{"formula": "MnRh2O4", "sg": "Fd-3m", "xc": "r2SCAN+U", "magnetization M [Bohr magnetons per atom]": 0.00}
{"formula": "ZrSiO4", "sg": "I41/amd", "xc": "r2SCAN+rVV10", "magnetization M [Bohr magnetons per atom]": 0.00}
{"formula": "Zn2Na2Se3", "sg": "C2/c, #15", "xc": "r2SCAN+rVV10", "magnetization M [Bohr magnetons per atom]": 0.00}
{"formula": "LiCuGa", "sg": "P63/mmc", "xc": "r2SCAN", "magnetization M [Bohr magnetons per atom]": 0.00}
{"formula": "CuGd2TlSe4", "sg": "Cmcm, #63", "xc": "r2SCAN+rVV10", "magnetization M [Bohr magnetons per atom]": 0.00}
{"formula": "BaRhBi", "sg": "C2/m", "xc": "r2SCAN", "magnetization M [Bohr magnetons per atom]": 0.00}
{"formula": "SrSiTeO6", "sg": "P312", "xc": "HSE06", "magnetization M [Bohr magnetons per atom]": 0.00}
{"formula": "PtCo16Si15", "sg": "Fm-3m, #225", "xc": "r2SCAN", "magnetization M [Bohr magnetons per atom]": 0.41}
{"formula": "ScCu2O4", "sg": "C2/c, #15", "xc": "r2SCAN", "magnetization M [Bohr magnetons per atom]": 0.00}
{"formula": "Y7Sn3C2", "sg": "I4/mmm", "xc": "r2SCAN", "magnetization M [Bohr magnetons per atom]": 0.00}
{"formula": "infinite-layer CuCaO2", "xc": "r2SCAN+rVV10", "magnetization M [Bohr magnetons per atom]": 0.00}
{"formula": "Pd23HgSb12Te12", "sg": "R3", "xc": "r2SCAN", "magnetization M [Bohr magnetons per atom]": 0.00}
{"formula": "CoNa4O3", "sg": "Cc, #9", "xc": "r2SCAN+rVV10", "magnetization M [Bohr magnetons per atom]": 0.00}
{"formula": "TiScSb", "sg": "P4/nmm, #129", "xc": "r2SCAN+rVV10", "magnetization M [Bohr magnetons per atom]": 0.00}
{"formula": "SnCsI3", "sg": "Pnma, #62", "xc": "HSE06", "magnetization M [Bohr magnetons per atom]": 0.00}
{"formula": "PdCa3Ge3", "sg": "Cmcm, #63", "xc": "r2SCAN+rVV10", "magnetization M [Bohr magnetons per atom]": 0.00}